[r2SCAN+D3(BJ)] orthorhombic Sb2Se3: lattice parameter a = 12.02 angstrom, b lattice parameter = 3.987 angstrom, cell length c = 11.56 angstrom, ρ = 5.758 g/cm³, mean nearest-neighbour distance = 2.641 angstrom, average distance between Sb and its 3 nearest neighbours = 2.702 angstrom; vs experimental value: a = 11.68 Å (300 K, on the paper's own axes), density = 5.81 g/cm³ (300 K)
[DD-PBE0] B-V2O5 [C2/c], +4.5% shear strain between [001] and [010]: theoretical band gap = 2.40 eV; vs experimental value: unstrained V2O5 (Pmmn): band gap = 2.3 eV
[PBEsol] Ba2HfTiRh2P4 [C222, No. 21]: bulk modulus B = 80 GPa
[HSE06] TiSiO4 [C2221, No. 20]: theoretical smallest valence-to-conduction band gap at the same k-point = 5.952 eV
[r2SCAN+rVV10] Rb2CaThO4 [P2/m, No. 10]: atomic volume = 18.2 Å3/atom
[MACE-MPA-0 (machine-learned potential)] Cd2HgMgSe4 [Pmm2, No. 25] (remark: without LO-TO splitting): maximum zone-center phonon frequency (no LO-TO splitting) = 254 cm^-1
[HSE06] Mg2CoZn2Cu [C2/m]: v_L (polycrystal) = 5.218 km s⁻¹, isotropic aggregate V_S = 2.861 km s⁻¹, θ_D from elastic constants = 387.2 K
[PET-OMAD-S (machine-learned potential)] Ba2Mn2FeCoP4 [C222], at 3 GPa: atomic volume = 16.9 Å3/atom
[PBEsol] BaCaF4 [Cmcm, No. 63]: atomic volume = 18.5 Å3/atom
[r2SCAN+D3(BJ)] HfZrCN [Pmn21, No. 31], at the lattice parameters of HfMoCN: density of electronic states g(E) within roughly 0.2 eV on either side of the Fermi level = 0.226 states/eV per atom
[PBEsol] Fe3RuPt8 [C2/m, No. 12] (remark: not the ground state): energy relative to the composition-weighted average of RuPt2 and FePt2 in their I4/mmm forms = 4.160 meV/atom, Poisson's ratio ν_H in the Hill approximation = 0.312, v_L (polycrystal) = 4.768 km s⁻¹, isotropic aggregate V_S = 2.492 km s⁻¹, θ_D from elastic constants = 343.6 K
[PBEsol] rutile-type RuO2, -1.5% biaxial strain parallel to (110) (remark: without LO-TO splitting): maximum zone-center phonon frequency (no LO-TO splitting) = 752 cm^-1; vs experimental value: unstrained RuO2 (rutile, P42/mnm): highest zone-centre phonon = 716 cm⁻¹ (single crystal, B2g, highest of Raman-active modes only, Raman scattering)
[SCAN+rVV10] ZrRhPtAu [Pmmm]: formation energy = -0.95 eV atom⁻¹
[LDA] VPb2I6 [C2/m]: lowest q = 0 optical phonon frequency ν_opt (minus sign if imaginary) = 14.46 cm^-1
[r2SCAN+D3(BJ)-ATM] V2Ta3 [R-3m, No. 166], at the lattice parameters of V2Mo3: density of electronic states g(E) within roughly 0.2 eV on either side of the Fermi level = 1.215 states/eV per atom
[HSE06] Cd4Zn2Se5Te [P3m1], at 1 GPa: theoretical smallest valence-to-conduction band gap at the same k-point = 0.781 eV